DFT results

## TiAgCuW in P4mm, #99
DFT-r2SCAN results
remark: doubtful
largest on-site spin moment: 0.609 μB

## TiNiGe in F-43m, on the lattice of TiPtGe
DFT (LDA) results
largest on-site spin moment: 0.000 μB